DFT results

compound & theory & remark & C-F distance in the transition state (breaking bond) [Å] & magnitude of the transition state's imaginary frequency (rigid slab) [cm-1] & net Bader charge on the adsorbate in the transition state [e] & zero-point correction to the forward barrier [eV] \\
\hline
CF₄(a) → CF₃(a) + F(a) on the Rh(100) facet & rev-vdW-DF2 & the program warned about an electronic state & 2.27 & 76 & -0.50 & -0.10 \\